According to DFT-r2SCAN, YWC$_{2}$ (yttrium tungsten carbide) (Pnma) has a free-carrier plasma energy without interband screening of 3.23 eV, a smallest eigenvalue of the unscreened plasma frequency tensor of 2.39 eV, an absorptance averaged over the solar spectrum in the opaque limit of 50 %, a T$_{lum}$ (film thickness 10 nm) of 27 % and a mean imaginary part of the interband dielectric function from 800 to 2500 nm of 25. According to DFT-r2SCAN, CaAg2MgCl6 (R3) has an energy separation ΔE to the next valence band of 0.00 eV.